According to PBEsol, randomly distributed Hf_Al substitutional defects in nickel monoaluminide (NiAl) (space group Pm-3m, #221) (2.8 defects per 100 lattice sites, i.e. 6% of the Al sublattice) has a typical spacing from one hafnium atom to the closest other hafnium atom of 4.51 Å, a typical interatomic distance from hafnium to the closest aluminum atom of 2.89 Å, a typical interatomic distance from hafnium to the closest nickel atom of 2.54 Å, a typical spacing from one aluminum atom to the closest other aluminum atom of 2.84 Å, a typical interatomic distance from aluminum to the closest nickel atom of 2.47 Å and a typical spacing from one nickel atom to the closest other nickel atom of 2.82 Å.